Simulation summary

aluminum nitride
functional: DFT (PBEsol)
ΘD (elastic): 915.6 K
experiment: Debye temperature = 1150 K (298 K)

HfZrCSi (P4/mmm)
functional: DFT (PBEsol)
ΘD (elastic): 448.6 K

AuAg2In (P-3m1)
functional: DFT (r2SCAN)
ΘD (elastic): 142.1 K

α-titanium, external pressure of 15 GPa
functional: DFT (PBEsol)
ΘD (elastic): 395.6 K
experiment: Ti (hcp, P63/mmc) at ambient pressure: Debye temperature = 430 K